crystal; symmetry; functional; remark; result
P42/mnm MoO2(100) on R-3m CdCN2(01-12), fit 2; -; r2SCAN+rVV10 with HSE06 band edges; this method failed a lab check: a barrier's change between two metals on one substrate; "n-type SBH 2.94 eV; p-type SBH 0.662 eV"
F4̄3m CdS(110)/I4̄2d CdSnAs₂(110) heterojunction; -; r2SCAN+rVV10 with HSE06 band edges; -; "hole barrier from CdS into CdSnAs₂ -1.35 eV; electron barrier from CdSnAs₂ into CdS 0.573 eV"
P63/mmc Ta4AlC3(0001) on F-43m ZnTe(110); -; r2SCAN+rVV10 with HSE06 band edges; this method failed a lab check: a barrier's change between two metals on one substrate; "n-type SBH 0.674 eV; p-type SBH 1.36 eV"
P3̄m1 Co₂AlSi₂(011̄1) on an I4/mmm BaO₂(001) substrate; -; r2SCAN+rVV10 with HSE06 band edges; this method failed a lab check: a barrier's change between two metals on one substrate; "n-type SBH 2.92 eV; p-type SBH 0.936 eV"
cubic ordered In₀.₂₅Al₀.₇₅Sb; #215; hybrid DFT (HSE06); -; calculated E_gap 1.51 eV
Fm-3m PbS(110) on Fd-3m La2Zr2O7(110); -; r2SCAN+rVV10; -; "work of separation per unit area 0.572 J m⁻²; smallest cross-interface atomic separation 2.22 Å; interface dipole (ID) 0.208 eV"
P-3m1 CaMg2Sb2(0001) on F-43m GaAs(111)A, fit 2; -; r2SCAN+rVV10 with HSE06 band edges; -; "hole barrier from CaMg₂Sb₂ into GaAs 0.0555 eV; electron barrier from GaAs into CaMg₂Sb₂ -0.0760 eV"
P-4m2 AlGaAs2(100) [zincblende (110)] on Fm-3m PbSe(100); -; r2SCAN+rVV10 with HSE06 band edges; -; "hole barrier from AlGaAs₂ into PbSe 0.240 eV; electron barrier from PbSe into AlGaAs₂ 1.68 eV"